Calculated properties

* amorphous InGaZnO4 (cooled at 270 K/ps), In atom (bonded to 5 O; 2.86 Å from the defect) at an O vacancy holding two H (charge 0; as two H on metals; the missing O was bonded to 2 In and 1 Ga; nearest metals Ga at 1.8 Å, In at 2.3 Å, Zn at 2.8 Å, In at 2.9 Å and Zn at 3.5 Å): LAK on r²SCAN geometries (remark: such values missed their lab check, which had only other elements; a learned potential made the glass; includes a lasting rearrangement of the glass; the sign means little, as η is near 1) QCC C_Q for In-115 159 MHz
* In₂O₃ in the amorphous phase, In atom (bonded to 6 O at 2.03 to 2.59 Å), non-defective cell, melt-quench realization 4: LAK on r²SCAN geometries (remark: such values missed their lab check, which had only other elements; a learned potential made the glass) QCC C_Q for In-115 -268 MHz
* a-In–Ga–Zn–O with cation ratio In:Ga:Zn = 2:1:2, In atom (bonded to 5 O; to 6 O without the defect; 2.60 Å from the defect) at an O vacancy holding two H (charge 0; as two H on metals; the missing O was bonded to 2 In, 1 Ga and 1 Zn; nearest metals Zn at 1.9 Å, In at 2.2 Å, Ga at 2.3 Å, In at 2.6 Å and Zn at 3.1 Å): LAK on r²SCAN geometries (remark: such values missed their lab check, which had only other elements; a learned potential made the glass; includes a lasting rearrangement of the glass) QCC C_Q for In-115 159 MHz
* amorphous In-Ga oxide (In:Ga = 1:2), In atom (bonded to 6 O; 2.69 Å from the defect) at interstitial H (charge -1; as H on metal; nearest metals Ga at 1.8 Å, In at 1.9 Å, In at 2.7 Å, Ga at 2.9 Å and Ga at 3.4 Å): r2SCAN meta-GGA (remark: such values missed their lab check, which had only other elements; a learned potential made the glass; usually not the lowest form at this charge) QCC C_Q for In-115 187 MHz, η (EFG) 0.78
* amorphous In-Ga-Zn oxide (In:Ga:Zn = 5:1:6), In atom (bonded to 5 O at 2.04 to 2.41 Å), defect-free, quenched sample 3: HSE06 on r²SCAN geometries (remark: such values missed their lab check, which had only other elements; a learned potential made the glass) QCC C_Q for In-115 -367 MHz
* a-In–Ga–Zn–O with cation ratio In:Ga:Zn = 10:1:1, In atom (bonded to 6 O; to 5 O without the defect; 3.97 Å from the defect) at interstitial H (charge -1; as a hydroxyl; nearest metals In at 2.4 Å, In at 2.5 Å, In at 2.6 Å, In at 2.7 Å and In at 2.9 Å): HSE06 on r²SCAN geometries (remark: such values missed their lab check, which had only other elements; a learned potential made the glass; the structure isn't a minimum in HSE06; it may ionize in a larger cell; metals trap two of the electrons, and in HSE06 such forms are almost never as stable as charge +1; includes a lasting rearrangement of the glass) QCC C_Q for In-115 132 MHz
* amorphous In-Zn mixed oxide with a molar In-to-Zn ratio of 5:1, In atom (bonded to 5 O at 2.07 to 2.30 Å), non-defective cell, melt-quench realization 2: r²SCAN with semicore states (remark: such values missed their lab check, which had only other elements; a learned potential made the glass) QCC C_Q for In-115 -237 MHz
* amorphous In-Ga-Zn oxide (In:Ga:Zn = 2:1:1), In atom (bonded to 6 O at 2.10 to 2.55 Å), defect-free, quenched sample 5: LAK on r²SCAN geometries (remark: such values missed their lab check, which had only other elements; a learned potential made the glass) QCC C_Q for In-115 -99 MHz